## TiAlRu2 (C2/m)
HSE06 results
average volume per atom: 13.6 Å³/atom